Simulation summary

Formula & Symmetry & Case & Functional & Remark & Highest phonon wavenumber at q = 0 (without LO–TO splitting) [cm-1] \\
\hline
ordered Mg₀.₅Zn₀.₅O & I4̄2d, No. 122 & - & PBEsol & without LO-TO splitting & 540 \\
SrNiSi & P4/nmm, No. 129 & +1% equibiaxial strain in (001), other strain components zero & PBEsol & without LO-TO splitting & 353 \\
Ca₃Zn₃S₄Te₂ & P3m1, No. 156 & - & PET-OMat-S (machine-learned potential) & without LO-TO splitting & 330 \\
ordered SnSe₀.₅S₁.₅ & R3̄m, No. 166 & (0001) in-plane biaxial strain of +1.2% & PBEsol & without LO-TO splitting & 305 \\